Computed values

ordered Hf0.25Ti0.75Si2 (space group Imm2), sheared by +3% between the [001] and [010] axes by PBE → mean distance to the nearest neighbour 2.508 Å, shortest distance from Hf to its first shell of neighbours 2.657 Å, longest distance from Hf to its first shell of neighbours 2.902 Å